DFT results

Crystal  Space group  Functional  Remark  Result
Au2RbK3P2  #6  DFT-LDA  -  harmonic mean of the directional hole effective masses 1.379 m0
Ca3BAsO3  #194  r2SCAN+D4  -  harmonic mean of the directional hole effective masses 0.837 m0
Rh3P3ICl5  P31m  r2SCAN+D3(BJ)  doubtful  harmonic mean of the directional hole effective masses 1.212 m0
AgLi3Ge2O6  #4  r2SCAN meta-GGA  doubtful  harmonic mean of the directional hole effective masses 4.083 m0
MoMg4TeO10  #38  HSEsol  -  harmonic mean of the directional hole effective masses 1.925 m0; highest Γ-point phonon frequency of the simulation cell 889.5 cm⁻¹
TaHfAlO6  #102  DFT (PBEsol)  -  harmonic mean of the directional hole effective masses 1.983 m0; VRH shear modulus G 115.3 GPa; isotropic Young's modulus in the Voigt–Reuss–Hill (VRH) scheme 295.3 GPa; elastic stiffness coefficient c11 296.4 GPa; elastic stiffness coefficient c12 190.8 GPa
Rb2ZnGeSe4  I-42m  r2SCAN+rVV10  -  harmonic mean of the directional hole effective masses 0.656 m0
AgAl3Sc2Se8  #44  SCAN+rVV10  -  harmonic mean of the directional hole effective masses 0.430 m0; mixing enthalpy with respect to F-43m Sc5AgSe8 and F-43m Al5AgSe8 13.34 meV atom⁻¹
V2InLuO8  #119  r2SCAN+rVV10  -  harmonic mean of the directional hole effective masses 5.534 m0
Zn3CdS3Se  #156  HLE16  -  harmonic mean of the directional hole effective masses 0.601 m0
Al2GaAs2Sb  #119  r2SCAN meta-GGA  -  harmonic mean of the directional hole effective masses 0.196 m0
Sn2TeS6  #162  HSE06+D3(BJ)  -  harmonic mean of the directional hole effective masses 0.719 m0; VRH shear modulus G 23.28 GPa; isotropic Young's modulus in the Voigt–Reuss–Hill (VRH) scheme 58.43 GPa; elastic stiffness coefficient c11 123.0 GPa; elastic stiffness coefficient c12 39.66 GPa; elastic stiffness coefficient c13 15.59 GPa
Zn4Cd2S3Se3  #156  mTASK  -  harmonic mean of the directional hole effective masses 0.536 m0
CdCaH2O2F2  #6  rMS-RPBEl  doubtful  harmonic mean of the directional hole effective masses 2.613 m0
Rb3OI  #221  r2SCAN meta-GGA  -  harmonic mean of the directional hole effective masses 1.176 m0
Al4P3As  Amm2  DFT-LDA  -  harmonic mean of the directional hole effective masses 0.321 m0; VRH shear modulus G 47.62 GPa; isotropic Young's modulus in the Voigt–Reuss–Hill (VRH) scheme 120.4 GPa; Poisson's ratio νH in the Hill approximation 0.264; hardness (Vickers, empirical estimate) 7.191 GPa